According to DFT (LDA), CsCl-type InRh (space group Pm-3m, #221) has a theoretical band gap of 0.00 eV. According to DFT-PBEsol, beta-AlPt has a mean atomic volume of 14.3 A^3/atom.